Computed values

With DFT-PBEsol, we obtain for a random distribution of vanadium vacancies in V₃Si (space group Pm3̄n, No. 223) (6.2 per 100 lattice sites, or 8% of the V sites, begun with parallel moments) an average magnitude of the atomic magnetic moments of 0.00 μB and a maximum absolute atomic magnetic moment of 0.04 μB. With DFT-PBEsol, we obtain for randomly placed Ti atoms on Al sites in Al3Ti (space group I4/mmm) (D022 structure, 12.0 per 100 lattice sites, or 16% of the Al sites, begun with parallel moments) (remark: from only two cells; relaxed without spin) an average magnitude of the atomic magnetic moments of 0.00 μB and a maximum absolute atomic magnetic moment of 0.15 μB. With LDA on PBEsol geometries, we obtain for amorphous Ni60Al15O25 (melt-quenched, begun with parallel moments) (remark: its elements have begun to separate, so it may depend on the cell's size; a learned potential made the glass) an average size of the atomic magnetic moments of 0.35 μB and a largest local magnetic moment magnitude of 0.80 μB. With DFT-PBEsol, we obtain for disorder due to antisite defects in MoSi₂ (space group I4/mmm, No. 139) (long-range order parameter 0.76, where 1 is ordered and 0 random, begun with parallel moments) (remark: relaxed without spin) an average magnitude of the atomic magnetic moments of 0.00 μB and a maximum absolute atomic magnetic moment of 0.00 μB. With r²SCAN on PBEsol geometries, we obtain for vanadium atoms randomly occupying aluminum lattice sites in NiAl (space group Pm3̄m, No. 221) (11.8 per 100 lattice sites, or 24% of the Al sites, begun with parallel moments) (remark: this functional tends to overestimate metals' moments) an average magnitude of the atomic magnetic moments of 0.16 μB and a maximum absolute atomic magnetic moment of 1.51 μB. With r²SCAN on PBEsol geometries, we obtain for disorder due to antisite defects in Ru₂Al₃ (space group I4/mmm, No. 139) (long-range order parameter 0.75, where 1 is ordered and 0 random, begun with parallel moments) (remark: some moments ended antiparallel, which may not be the lowest order; this functional tends to overestimate metals' moments; relaxed without spin) an average magnitude of the atomic magnetic moments of 0.03 μB and a maximum absolute atomic magnetic moment of 1.59 μB. Calculations on randomly placed interstitial O atoms in Co (space group P63/mmc) (3.1 per 100 lattice sites, begun with parallel moments) with DFT-PBEsol yield an average magnitude of the atomic magnetic moments of 1.54 μB and a maximum absolute atomic magnetic moment of 1.68 μB.